We ran r2SCAN on a Zn atom (bonded to 5 O; 2.83 Å from the defect) at an O vacancy holding two H (charge +2; as one H on metal and a hydroxyl; the missing O was bonded to 1 Ga and 3 Zn; nearest metals Ga at 1.7 Å, Zn at 2.1 Å, Zn at 2.1 Å, Zn at 2.3 Å and Zn at 3.4 Å) in amorphous Ga-Zn mixed oxide with a molar Ga-to-Zn ratio of 1:5 (remark: not checked against measurements; a learned potential made the glass; without the cell's charged background, about 0.2 eV higher per unit of positive charge; with the core hole its sign may differ) and found that its initial-state Zn 1s binding-energy shift (relative to its element's mean in the defect-free film) is 0.14 eV and its initial-state Zn 1s binding-energy shift (relative to the same atom without the defect) is 0.09 eV. When a Zn atom (bonded to 4 O; to 3 O without the defect; 4.00 Å from the defect) at an O vacancy (charge +2; the missing O was bonded to 2 In and 2 Zn; nearest metals In at 2.4 Å, Zn at 2.5 Å, Zn at 2.7 Å, In at 2.8 Å and Zn at 2.9 Å) in amorphous In-Zn mixed oxide with a molar In-to-Zn ratio of 1:2 is calculated with r2SCAN (remark: not checked against measurements; a learned potential made the glass; includes a lasting rearrangement of the glass; without the cell's charged background, about 0.2 eV higher per unit of positive charge; with the core hole its sign may differ), the initial-state Zn 1s binding-energy shift (relative to its element's mean in the defect-free film) is 0.13 eV and the initial-state Zn 1s binding-energy shift (relative to the same atom without the defect) is -0.31 eV.